Calculated properties

Crystal & Space group & System & Theory & Remark & Vacancy-induced Δμ_tot [μ_B] \\
\hline
RhSc₂Sn₆ & Cmmm & neutral Sn vacancy defect (Vac_Sn) & r2SCAN & - & 0.00 \\
CrFeO₆Te & P-42₁m & neutral Te vacancy defect (Vac_Te) & r2SCAN+U & - & 0.00 \\
Fe2Al3 & I4/mmm & neutral Fe vacancy & r2SCAN & - & 2.3 \\
Bi₃O₃S & R-3 & neutral Bi vacancy defect (Vac_Bi) & r2SCAN & - & 0.00 \\
Na₄O₅Te & P-1 & neutral O vacancy defect (Vac_O) & r2SCAN & - & 0.00 \\
PdSn₃ & Cmce & neutral Sn vacancy defect (Vac_Sn) & r2SCAN & - & 0.00 \\
N₄Sc₃Zr₂ & C2/m & neutral N vacancy defect (Vac_N) & r2SCAN & - & 0.00 \\
GaNO₂Zn₂ & Cmc2₁ & neutral Zn vacancy defect (Vac_Zn) & r2SCAN & - & 1.52 \\
Ag₇Al₅Y & Imm2 & neutral Al vacancy defect (Vac_Al) & r2SCAN & - & 0.00 \\
AlSbTeZn & R3m & neutral Al vacancy defect (Vac_Al) & r2SCAN+rVV10 & - & 0.00 \\
L10 CoPt & P4/mmm & neutral Co vacancy & r2SCAN & - & -1.92 \\
YAlO3 & Pnma & neutral O vacancy & r2SCAN & - & 0.00 \\
MnCo3Ge2 & P-3m1 & neutral Co vacancy & r2SCAN & - & -1.72 \\
Bi₂Pb₅S₈ & P-3m1 & neutral S vacancy defect (Vac_S) & r2SCAN+rVV10 & - & 0.00 \\
CaS₄Sr₃ & Cmmm & neutral S vacancy defect (Vac_S) & r2SCAN & - & 0.00 \\
LiNiO₄Sb & Imma & neutral O vacancy defect (Vac_O) & r2SCAN+U & - & 0.00 \\
CaIrCu & Imma & neutral Ca vacancy & r2SCAN & - & -0.75 \\
MnNaO₄V & Pnma & neutral vanadium vacancy defect (Va_V) & r2SCAN+U & - & 1 \\
CrInMgS₄ & Imma & neutral Cr vacancy defect (Vac_Cr) & r2SCAN & - & 4 \\
FeIr2 & Immm & neutral Fe vacancy & r2SCAN & - & -2.06 \\
calcite-type aluminium orthoborate & - & neutral O vacancy defect (Vac_O) & r2SCAN+rVV10 & - & 0.00 \\
CuZn2GaS4 & I-42m & neutral S vacancy & r2SCAN & - & 0.00 \\
CdHgMg₂S₄ & I-42m & neutral S vacancy defect (Vac_S) & r2SCAN & - & 0.00 \\
TlPm4Te3 & Cmmm & neutral Tl vacancy & r2SCAN+rVV10 & 4f moments left out & 0.00 \\